Simulation summary

When a Zn atom (neighbours O at 1.89, 1.98, 2.01 and 2.18 Å; nearest metal Zn at 2.92 Å; 4.2 Å from the defect) at an O vacancy holding one H (charge 0; as H on metal; the missing O was bonded to 2 Ga and 1 Zn; nearest metals Ga at 1.8 Å, Ga at 1.8 Å, Zn at 2.2 Å, Ga at 3.0 Å and Zn at 3.1 Å) in amorphous Ga-Zn-O with Ga:Zn = 2:1 is calculated with r²SCAN (remark: not checked against measurements; a learned potential made the glass; the isotropic part lacks core polarization; this form is never the stable one in HSE06), the isotropic ⁶⁷Zn hyperfine coupling is 17.6 MHz, the principal ⁶⁷Zn hyperfine value (smallest in size) is 16.7 MHz, the principal ⁶⁷Zn hyperfine value (middle in size) is 17.9 MHz and the principal ⁶⁷Zn hyperfine value (largest in size) is 18.2 MHz. We ran LAK on r2SCAN geometries on a Zn atom (neighbours O at 1.88, 1.99 and 2.01 Å; nearest metal Ga at 2.70 Å; 1.94 Å from the defect) at an O vacancy with one H 3.4 Å away (charge 0; as H on metal; the missing O was bonded to 1 Ga and 3 Zn; the metals nearest to the vacant site are Ga at 1.6 Å, Zn at 1.9 Å, Zn at 2.4 Å, Zn at 2.5 Å and Zn at 3.3 Å) in amorphous Ga-Zn-O with Ga:Zn = 1:5 (remark: not checked against measurements; a learned potential made the glass; the structure isn't a minimum in HSE06; the isotropic part lacks core polarization; this form is never the stable one in HSE06) and found that its isotropic ⁶⁷Zn hyperfine coupling is 126 MHz, its principal ⁶⁷Zn hyperfine value (smallest in size) is 113 MHz, its principal ⁶⁷Zn hyperfine value (middle in size) is 117 MHz and its principal ⁶⁷Zn hyperfine value (largest in size) is 147 MHz. We ran HSE06 on r2SCAN geometries on a Zn atom (neighbours O at 1.93, 1.98 and 2.02 Å; H at 1.69 Å; nearest metal Zn at 2.86 Å; 1.69 Å from the defect) at an O vacancy holding one H (charge 0; as H on metal; the missing O was bonded to 1 Ga and 2 Zn; nearest metals Zn at 1.2 Å, Ga at 1.7 Å, Zn at 2.5 Å, Zn at 3.3 Å and Ga at 3.4 Å) in amorphous Ga-Zn-O with Ga:Zn = 1:2 (remark: not checked against measurements; a learned potential made the glass; it may ionize in a larger cell; the isotropic part lacks core polarization; this form is never the stable one in HSE06) and found that its isotropic ⁶⁷Zn hyperfine coupling is 78.0 MHz, its principal ⁶⁷Zn hyperfine value (smallest in size) is 71.0 MHz, its principal ⁶⁷Zn hyperfine value (middle in size) is 72.9 MHz and its principal ⁶⁷Zn hyperfine value (largest in size) is 90.1 MHz.